DFT results

Crystal & Functional & Remark & Log10 of the forward rate constant in s⁻¹ (200 °C) & Log10 of the forward rate constant in s⁻¹ (300 °C) & Log10 of the forward rate constant in s⁻¹ (400 °C) & Log10 of the backward rate constant in s⁻¹ (300 °C, per site at unit coverages) \\
\hline
Ru(CH₃)(CO)₂* → Ru(CH₃)(CO)* + CO* on Ru(0001) & harmonic transition-state theory on rev-vdW-DF2 & this method missed its lab check on barriers & 9.9 & 10.5 & 10.9 & 7.4 \\